First-principles data

DD-RSH-CAM predicts that a W_{i} center in Te-I has a d_min(W–Te), q = +3 of 2.60 Å, a d_min(W–Te), q = +1 of 2.65 Å and a d_min(W–Te), q = 0 of 2.64 Å.